Q: What does LAK on r2SCAN geometries give for P63mc 4H-SiC with 6.25% O occupancy of the Si sublattice (3.0×10²¹ cm⁻³) (periodically repeated neutral dopants, k site coordinated by 4 C, r2SCAN lattice constants of the pristine host, site symmetry m, no SOC) (remark: not checked against measurements; the structure may be peculiar to so small a cell; another form is close in energy, and other methods may prefer it; the valence band edge is ill-defined)?
A: The calculated average energy of the O p in-gap band measured from the valence-band maximum is 0.22 eV, the calculated minimum energy of the O p in-gap band above the VBM is -0.03 eV, the calculated upper edge of the O p gap level relative to the VBM is 0.54 eV, the in-gap O p-level filling is 100 % and the share on O of the O p level in the gap is 36 %.